{"compound": "KBaSbO4", "space_group": "P4/nmm", "method": "r²SCAN+rVV10", "magnetic moment [μB per atom]": 0.00}